When the reaction Si(NCO)4 → Si(NCO)3* + NCO* on bare Cu(111) (0.88 nm² cell) is calculated with r2SCAN+rVV10 (remark: an unconfirmed saddle), the lower bound on the transition state's imaginary frequency is 163 cm-1 and the zero-point correction to the transition-state energy (relative to the separated reactants) is -0.05 eV.
We ran r2SCAN+rVV10 on the reaction MoCl5 → MoCl4* + Cl* on bare (101̄0) face of ruthenium (0.92 nm² of surface per supercell) (remark: r2SCAN+rVV10's magnetism here may be an artefact) and found that its lower bound on the transition state's imaginary frequency is 92 cm-1 and its zero-point correction to the transition-state energy (relative to the separated reactants) is 0.02 eV.
When the reaction Si-H* + Hf(NEtMe)4 → Si-Hf(NEtMe)3* + HNEtMe (Hf(NEtMe)4 = tetrakis(ethylmethylamido)hafnium) on Si(110) at 1 ML H coverage (one H on every top-layer Si) (1.25 nm² of surface per supercell) is calculated with r2SCAN+rVV10, the lower bound on the transition state's imaginary frequency is 1008 cm-1 and the zero-point correction to the transition-state energy (relative to the separated reactants) is 0.00 eV.
We ran r2SCAN+rVV10 on the reaction Ru(PhEt)(Et-chd) → Ru(PhEt)* + Et-chd (Ru(PhEt)(Et-chd) = (1-ethyl-1,4-cyclohexadiene)(ethylbenzene)ruthenium) on a-SiO₂ (F coverage: 4.1 nm⁻²) (1.45 nm² of surface per supercell) (remark: a structure isn't fully relaxed; an unconfirmed saddle; one patch of a glass that a learned potential made; the slab has a lower form) and found that its lower bound on the transition state's imaginary frequency is 163 cm-1 and its zero-point correction to the transition-state energy (relative to the separated reactants) is -0.04 eV.